LaYO3 (P3m1), neutral La vacancy, 30-atom cell
functional: HSE06
calculated largest eigenvalue gap in the neighborhood of the Fermi level: 4.985 eV
calculated HOMO-LUMO gap: 0.215 eV
M_tot per cell: 3 Bohr magnetons
max. atomic spin moment m_s: 0.313 Bohr magnetons

Zn2VAsO7 (Cm), N substituting for O (site 3 of 5), 1 in 21
functional: GGA-PBEsol
M_tot per cell: 1 Bohr magnetons
max. atomic spin moment m_s: 0.495 Bohr magnetons